Computed values

rhombohedral Ca1 Se1 Sr1 Te1 (space group R3m, #160), antisite Ca on the Sr sublattice (CaSr), in the growth that favours it most by r2SCAN+rVV10 with HSE06 band edges => formation energy with Fermi level at valence band top (charge 0) -0.02 eV
cubic Ge1 K4 Se4 (space group P-43n, #218), N substituting for Se (NSe), site 8e at 0.4 0.4 0.4, in the growth that favours it most by r2SCAN+rVV10 with HSE06 band edges => formation energy with Fermi level at valence band top (charge +2) 2.50 eV, formation energy with Fermi level at valence band top (charge +1) 2.50 eV, formation energy with Fermi level at valence band top (charge 0) 3.27 eV, formation energy with Fermi level at valence band top (charge -1) 5.16 eV
rhombohedral ordered Cd0.5Zn0.5Te (space group R3m, #160), antisite Zn on the Cd sublattice (ZnCd), in the growth that favours it most by r2SCAN+rVV10 with HSE06 band edges => formation energy with Fermi level at valence band top (charge 0) -0.07 eV
trigonal Ag1 Sc1 Se2 (space group P-3m1, #164), Ag-site vacancy (VAg), in the growth that favours it most by r2SCAN with HSE06 band edges => formation energy with Fermi level at valence band top (charge 0) 0.37 eV, formation energy with Fermi level at valence band top (charge -1) 0.38 eV